Simulation summary

In5NAs3Sb in R3m by PBEsol => bulk modulus 57 GPa
Sc6GeSe2S3 (010) in No. 12, thickness t = 16.8 Å by r2SCAN => density of states within about 0.2 eV of the Fermi level 0.492 states/eV per atom
Rh2Co3 in P-6m2, Ru substituting for Rh (next to 6 Co and 6 Rh), 25% Ru by v2-sregTM => density of states within about 0.4 eV of the Fermi level 1.141 states/eV per atom, spin polarisation near the Fermi level -17.57 %, net spin moment of the cell 10.07 μB, largest spin moment on one atom 1.810 μB
Ti3Mo2Zn, (101)-oriented film, slab thickness ca. 9 Å, Miller indices {310} referred to the underlying cubic lattice by vdW-DF-cx => density of states within about 0.2 eV of the Fermi level 1.084 states/eV per atom
Sc4Rh2PdZn in R-3m, neutral Rh-on-Pd antisite, 32-atom cell by r2SCAN => mean outward shift of the defect site's first shell of neighbours -0.029 Å, largest shift of a host atom 0.030 Å
perite PbBiO2Cl (110), thickness t = 15.3 Å by HSEsol => electron affinity 2.8 eV
FeW3 (110) in No. 225, thickness t = 4.4 Å by PBEsol => surface energy 3.1 J/m²
Y4CS2 in No. 65 by PBEsol => density of states within about 0.4 eV of the Fermi level 0.532 states/eV per atom